Computed values

With transition-state theory on rev-vdW-DF2//r2SCAN+rVV10 (no better than guessing on published processes), we obtain for the initial uptake of bis(N,N'-diisopropylacetamidinato)manganese with no inhibitor on bare (100) face of TiN vs. amorphous SiO₂ with 4.1 OH per nm² (under 10 Pa of precursor) (remark: this method missed its lab check on sticking probabilities; first steps on ideal surfaces, not a film's selectivity; one patch of a glass that a learned potential made; the slab has a lower form; this approach missed its lab check on selectivity; uptake on SiO2 may be too high; uptake on TiN(100) may be too high) a log₁₀ of the uptake selectivity ratio, TiN(100) over SiO₂, at 150 °C of 0.0 and a log₁₀ of the uptake selectivity ratio, TiN(100) over SiO₂, at 250 °C of 0.0.